* β-CoGa, uniaxial strain ∥ [001]: +3.6%: PET-OMAD-S (machine-learned potential) E$_{strain}$ 1.459 meV per atom, stress along the uniaxial loading direction (positive for tension) 0.833 GPa
* MgPdAu$_{6}$ intermetallic in I4/mmm, (001) plane strained biaxially by -0.8%: r2SCAN meta-GGA (remark: doubtful) E$_{strain}$ 0.795 meV per atom
* Hg$_{3}$SeTe$_{2}$ in I-4m2, +2.4% shear, axes [100] and [001]: PET-OMAD-S+D3(BJ) (machine-learned potential) E$_{strain}$ 0.995 meV per atom, shear stress 0.420 GPa
* rock salt stannous telluride in Fm-3m, [001] axis strained by -2.4%, remaining dimensions unchanged: AM05 E$_{strain}$ 7.997 meV per atom, stress along the uniaxial loading direction (positive for tension) -3.550 GPa
* Cr3Si-type triniobium aluminide, uniaxial strain ∥ [001]: -0.5%: PET-MAD-S 1.6 (machine-learned potential) E$_{strain}$ 0.153 meV per atom, stress along the uniaxial loading direction (positive for tension) -0.568 GPa
* barium strontium cobalt oxide BaSrCo$_{4}$O$_{8}$ in P-3, uniaxial strain ∥ [0001]: -1.5%: MACE-MPA-0 (machine-learned potential) E$_{strain}$ 1.074 meV per atom, stress along the uniaxial loading direction (positive for tension) -1.529 GPa
* B-ditantalum pentoxide, uniaxial strain ∥ [100]: -3%: MACE-MPA-0 (machine-learned potential) E$_{strain}$ 8.289 meV per atom, stress along the uniaxial loading direction (positive for tension) -7.175 GPa
* CsMnBr3 in P63/mmc, -1% biaxial strain in the (0001) plane: PET-OMat-S (machine-learned potential) (remark: not the ground state) E$_{strain}$ 0.598 meV per atom, mean biaxial stress (tension positive) -0.284 GPa